DFT results

Within CAM-B3LYP, CdBeSSe [P-4m2, No. 115] is found to have a calculated Eg^dir of 5.510 eV.

YPd2Al3 [P6/mmm, No. 191] was studied in DFT-PBEsol (remark: without LO-TO splitting), where its ω_max(Γ) equals 462 1/cm.

MgY2Co2 [Immm, No. 71] (P = 1.5 GPa) was studied in DFT (LDA), where its density of states within about 0.2 eV of the Fermi energy equals 0.611 states/eV per atom.

Within DFT-r2SCAN, Cs2HgGeSe4 [I-42m, No. 121] (-3.6% uniaxial deformation along [110]) is found to have a V/N of 33 Å^3/atom.

Within DFT-r2SCAN, α′-Ag3In [Pm-3m] (+3.38% shear strain between [001] and [110]) is found to have a density of states within about 0.2 eV of the Fermi energy of 0.289 states/eV per atom, an average Fermi velocity of 12.62 10⁵ m/s and a shear stress of 0.783 GPa.

Within DFT-r2SCAN, GeSiC [P3m1, No. 156] (remark: without LO-TO splitting) is found to have an ω_max(Γ) of 743 1/cm.

Within DFT-PBEsol, Co2Fe3 [C2/m, No. 12] (remark: without LO-TO splitting) is found to have an ω_max(Γ) of 307 1/cm.

NbMo2Se2Te4 [P3m1, No. 156] ((0001) in-plane biaxial strain of -1.5%) was studied in rVV10, where its V/N equals 25 Å^3/atom.